{"formula": "CuS2C2O6H6", "sg": "P-1", "xc": "mBEEF", "remark": "doubtful: it includes the strain energy of another functional's geometry", "energy of formation [eV/atom]": -0.82}
{"formula": "orthorhombic MgRb2IBr3", "sg": "Immm, orthorhombic", "xc": "HLE17", "mean electron mass [m_e]": 0.51}